Computed values

Crystal	Space group	Functional	Remark	Result
RbNbMoO<sub>6</sub>	P2, monoclinic	r2SCAN	-	density 4.89 g/cm³; energy above competing phases 33 meV/atom; cohesive energy 5.79 eV/atom
Sc<sub>4</sub>OsCl<sub>4</sub>	C2/c, monoclinic	HSE06	-	calculated band gap 1.41 eV
tantalum oxydichloride (TaOCl<sub>2</sub>)	C2/m, monoclinic	r2SCAN	-	static dielectric constant 25.3
Sc<sub>2</sub>TcIn	P4/mmm, tetragonal	PBEsol	-	phonon-limited resistivity at 300 K along the best direction 23.76 μΩ cm; ratio of the highest to the lowest resistivity by direction 1.22; phonon-limited resistivity at 77 K by Ziman's formula 4.26 μΩ cm; rise of the phonon-limited resistivity with temperature at 300 K 0.36 % per K; Drude lifetime of the electrons at 300 K 8.2 fs; plasma energy in PBEsol 4.86 eV
In<sub>7</sub>N	P-4m2, tetragonal	r2SCAN+rVV10	-	density 7.31 g/cm³; cohesive energy 2.89 eV/atom; states at Fermi level 0.33 per eV per atom
ErCd<sub>2</sub>Ga	Cmcm, orthorhombic	r2SCAN	4f moments left out	net magnetic moment 0.00 μB per atom
PbInS<sub>2</sub>	R-3m, rhombohedral	r2SCAN	-	volume 24.2 Å³ per atom
Na4Te3	R-3m	r2SCAN+rVV10	-	formation energy -0.93 eV per atom
KBi<sub>2</sub>ScO<sub>6</sub>	R3, rhombohedral	r2SCAN	-	electronic permittivity 5.00; lowest optical vibration at Γ 96 cm⁻¹; highest vibration at Γ, with the longitudinal shift 704 cm⁻¹; mean frequency of the polar vibrations 135 cm⁻¹
Ti<sub>4</sub>As<sub>3</sub>	I-43d, cubic	PBEsol	-	mean linear thermal expansion at 300 K in the full quasi-harmonic approximation by PBEsol 10.8 10⁻⁶/K; share of the other modes' expansion at 300 K that stiffening modes cancel, by PBEsol 0.0 %; mismatch with 8 × 10⁻⁶/K of the mean linear thermal expansion from 300 to 1000 K by PBEsol 3.2 10⁻⁶/K
TiSnTe	P4/nmm, tetragonal	PBEsol	-	calculated band gap 0.00 eV
ordered LiI<sub>0.4</sub>Br<sub>0.6</sub>	C2/m, monoclinic	r2SCAN+D4	-	volume 23.0 Å³ per atom
RaPtO<sub>2</sub>	Cmcm, orthorhombic	r2SCAN	-	volume 20.7 Å³ per atom
YIr2Si2	I4/mmm	linear response in r2SCAN	-	electron-phonon coupling λ 0.34
SrMgIn<sub>3</sub>	I-4m2, tetragonal	r2SCAN	-	net magnetic moment 0.00 μB per atom
Li3Pd3InGaGe4	Pbam	r2SCAN	-	net magnetic moment 0.00 μB per atom